Simulation summary

[HSE] SrPt2Zn3 (space group P6/mmm, No. 191): electronic DOS in a window of about ±0.2 eV centered on the Fermi energy = 0.322 states/eV per atom
[vdW-DF3-opt1] Pt2PdSi (space group Fmmm, No. 69), in the Pt2PdAl lattice: electronic DOS in a window of about ±0.2 eV centered on the Fermi energy = 0.252 states/eV per atom
[PBEsol+SOC] PtIrCu2 (space group Fm-3m, No. 225), in the PtAgCu2 lattice (remark: doubtful): electronic DOS in a window of about ±0.2 eV centered on the Fermi energy = 1.583 states/eV per atom, maximum local spin moment = 0.068 μ_B, maximum absolute local orbital moment = 0.022 μ_B
[r²SCAN] Zr3S3Se2Te (space group P3m1, No. 156): electronic DOS in a window of about ±0.2 eV centered on the Fermi energy = 0.192 states/eV per atom
[AM05] A15 V3Ga (space group Pm-3n), +3% biaxial strain in the (001) plane: electronic DOS in a window of about ±0.2 eV centered on the Fermi energy = 1.559 states/eV per atom, ΔE vs. the undeformed cell = 13.59 meV/atom, mean biaxial stress (tension positive) = 6.781 GPa
[vdW-DF-C09] TiPdAu2 (space group Pmmn, No. 59): electronic DOS in a window of about ±0.2 eV centered on the Fermi energy = 0.647 states/eV per atom
[BLYP] AgO (space group P42/mmc): electronic DOS in a window of about ±0.2 eV centered on the Fermi energy = 0.472 states/eV per atom, avg. Fermi velocity vF = 3.417 10⁵ m/s, polarization-averaged intraband plasma energy = 3.147 eV, ħω_p,ab = 2.772 eV, c-axis Drude plasma frequency = 3.787 eV, orientationally averaged ρλ figure of merit = 18.64 10⁻¹⁶ Ω m²
[WC] Ga2Al3N3P2 (space group R3m, No. 160), under an applied pressure of 7.5 GPa: electronic DOS in a window of about ±0.2 eV centered on the Fermi energy = 0.107 states/eV per atom
[LDA] Sb2Al3N5 (space group I-4m2, No. 119), under an applied pressure of 3 GPa: electronic DOS in a window of about ±0.2 eV centered on the Fermi energy = 0.187 states/eV per atom
[PBEsol+SOC] LaAuPd2 (space group R3m, No. 160): electronic DOS in a window of about ±0.2 eV centered on the Fermi energy = 0.547 states/eV per atom
[r²SCAN] Hf2Au3 (space group P4/nmm, No. 129): electronic DOS in a window of about ±0.2 eV centered on the Fermi energy = 0.302 states/eV per atom
[WC] Cd4SeTe3 (space group Cmmm, No. 65): electronic DOS in a window of about ±0.2 eV centered on the Fermi energy = 0.465 states/eV per atom